First-principles data

## K2CuTaO4 (P4/mmm)
r2SCAN results
volume per atom: 15 Å³ per atom

## Tl2AgScF6 (Fm-3m)
r²SCAN+rVV10 results
volume per atom: 17 Å³ per atom